Computed values

We ran PET-OMat-S (machine-learned potential) on Bi substituting for Sb in BaLaPd2Sb2 [P-3m1] (1 in 8) and found that its ΔE_sub is 0.63 eV.

We ran vdW-DF-cx on a Ti_Al center in B2 AlIr (1 in 16) and found that its ΔE_sub is 0.13 eV.

We ran r2SCAN+D3(BJ)-ATM on Rh substituting for Ge in Cu2ZnGeTe4 [I-42m] (1 in 5) (remark: doubtful) and found that its ΔE_sub is 0.63 eV.

When a Ta_Ti center in Heusler AlCu2Ti (1 in 8) is calculated with DFT-HSE06 (remark: doubtful: it includes the strain energy of another functional's geometry), the ΔE_sub is 1.09 eV.

We ran DFT-r2SCAN on a Si_C center in GaV3C [Cmcm, No. 63] (1 in 6) and found that its ΔE_sub is 3.56 eV.

When a W_In center in orthorhombic InS [Pnnm, No. 58] (1 in 16) is calculated with DFT-r2SCAN (remark: doubtful: it relaxed to a cell whose proportions differ from the given one's by over 8%), the ΔE_sub is 2.73 eV.

When Lu substituting for Sr in SrZnF4 [C2/c] (1 in 4) is calculated with MACE-MPA-0 (machine-learned potential), the ΔE_sub is -0.79 eV.

We ran DFT-r2SCAN on a Cl_O center (site 2 of 3) in Fe4Sr4O11 [Cmmm, No. 65] (1 in 22) (remark: not the ground state) and found that its ΔE_sub is 2.44 eV.

When Be substituting for Cu in chalcopyrite CuGaS2 [I-42d] (1 in 8) is calculated with DFT-HSE06 (remark: doubtful: it includes the strain energy of another functional's geometry), the ΔE_sub is 1.01 eV.

When a C_N center (next to 3 Al and 1 Ga) in Al3GaN2P2 [Cm, No. 8] (1 in 8) is calculated with PBEsol+D3(BJ) (remark: doubtful: it includes the strain energy of another functional's geometry), the ΔE_sub is 2.40 eV.

We ran DFT-HSE06 on a Zn_Al center in AlAuNb [P-6m2, No. 187] (1 in 12) (remark: doubtful: it includes the strain energy of another functional's geometry) and found that its ΔE_sub is 0.59 eV.

When a N_O center in Pb2OClI [C2/m, No. 12] (1 in 6) is calculated with SevenNet-0 (machine-learned potential), the ΔE_sub is 3.84 eV.

We ran r2SCAN+rVV10 on a Se_Br center (2-fold site) in PbTlBr3 [Cmcm, No. 63] (1 in 18) (remark: doubtful: it includes the strain energy of another functional's geometry) and found that its ΔE_sub is 2.42 eV.

We ran MACE-MPA-0 (machine-learned potential) on a Mn_Pd center in B2 AlPd (1 in 16) and found that its ΔE_sub is 1.30 eV.

When a Si_Ga center in Al2GaIn3N6 [R3, No. 146] (1 in 4) is calculated with r2SCAN+rVV10 (remark: doubtful: it includes the strain energy of another functional's geometry), the ΔE_sub is -0.05 eV.

We ran r2SCAN+rVV10 on a Pd_Ti center in LN-type TiZnO3 (1 in 8) and found that its ΔE_sub is 8.90 eV.

We ran r2SCAN+SOC on a C_N center (next to 1 Mo and 5 Ta) in MoTa3N4 [P2/m, No. 10] (1 in 16) (remark: doubtful: it includes the strain energy of another functional's geometry) and found that its ΔE_sub is 1.13 eV.

When a Cd_Cu center in B2 CuPd (1 in 16) is calculated with DFT-HSE06, the ΔE_sub is -0.83 eV.

We ran PET-OMAD-S (machine-learned potential) on Sc substituting for Zr in Zr2Pd9Zn [P4/mmm] (1 in 4) and found that its ΔE_sub is 0.08 eV.

When a Hg_Au center in AuPd [R-3m, No. 166] (1 in 16) is calculated with DFT-PBEsol (remark: doubtful), the ΔE_sub is -0.28 eV.

When Ti substituting for Mo in Mo2C [P-31m] (1 in 18) is calculated with r2SCAN+SOC (remark: doubtful: it includes the strain energy of another functional's geometry), the ΔE_sub is -1.60 eV.

When vanadium replacing Ti in NiAs-type TiS (1 in 18) is calculated with DFT (LDA) (remark: doubtful: it includes the strain energy of another functional's geometry), the ΔE_sub is 1.15 eV.

When a W_Co center in CsCl-type CoSi (1 in 16) is calculated with vdW-DF-C09 (remark: doubtful: it includes the strain energy of another functional's geometry), the ΔE_sub is 1.31 eV.

When a Mo_Ti center in NiWTi2 [Fm-3m, No. 225] (1 in 16) is calculated with PET-MAD-S 1.6 (machine-learned potential), the ΔE_sub is 0.16 eV.